Simulation summary

Within one-shot HSE06 on r²SCAN+rVV10 orbitals and geometries, a free-standing (001) film of 6 cation layers cut from polar orthorhombic (Pca21) Hf0.5Zr0.5O2 (polar axis c, Hf and Zr in alternate planes, with 2 H2O taken up on each face and 1 × (H⁺ taken off on the positive face and H⁺ added on the negative face) per 26 Å² cell) (remark: this method missed its lab check; sensitive to the arrangement of H; the k-mesh can miss a band edge) is found to have an ionisation energy (from the bulk band edge, polarization's positive face) of 6.77 eV and an ionisation energy (from the bulk band edge, polarization's negative face) of 6.23 eV.

a free-standing (010) film of 6 cation layers cut from polar orthorhombic (Pca21) HfO2 (polar axis c, with 1 H2O taken up on each face per 26 Å² cell) was studied in one-shot HSE06 on r²SCAN+rVV10 orbitals and geometries (remark: not checked against measurements; sensitive to the arrangement of H; the k-mesh can miss a band edge), where its ionisation energy (mean of both faces) equals 7.60 eV, its electron affinity (mean of both faces) equals 1.47 eV and its calculated band gap (counting any surface states) equals 6.1 eV.

a cubic ZrO₂ (111) slab model (space group P-43m, 5 cation layers, no substrate) (no adsorbates, symmetry imposed) was studied in r²SCAN+rVV10 (remark: the same calculation in HSE06 missed its lab check; keeps its phase only while its symmetry is held; the k-mesh can miss a band edge), where its ionisation energy (from the bulk band edge, face with the higher vacuum level) equals 7.65 eV and its ionisation energy (from the bulk band edge, face with the lower vacuum level) equals 7.58 eV.